Calculated properties

[HSEsol] Li₃Cl₂I (I4/mmm): calculated smallest direct gap = 5.860 eV
[PW91] Hg₁₅GaSr₁₆ (Fm3̄m): density of states within about 0.4 eV of the Fermi level = 0.672 states/eV per atom
[DFT-r2SCAN] (001) bcc gold surface, 5.0 Å film: work function = 4.88 eV; vs experimental value: Au (fcc, Fm-3m): work function 5.47 eV (single crystal, (001) face)
[MS2] ordered Sn₀.₂₅Si₀.₂₅Ge₀.₅O₂ (P2): calculated band gap = 2.54 eV
[DFT-PBE] A15 Mo3Ga (Pm-3n), neutral Mo-on-Ga antisite, 32-atom cell: density of states within about 0.4 eV of the Fermi level = 0.549 states/eV per atom
[HSEsol] ordered W₀.₅Mo₀.₅Se₁.₅Te₀.₅ (Pmn2₁), two-dimensional structure, 1 layer (remark: doubtful): ionization energy = 5.74 eV
[SevenNet-l3i5 (machine-learned potential)] ordered Sn₀.₇₅Si₀.₂₅ (Cm): volume = 31.8 Å³/atom
[PET-OMat-S (machine-learned potential)] (010) ordered WGe₀.₅Si₁.₅ surface (Amm2), 4.6 Å film: surface energy = 1.86 J/m2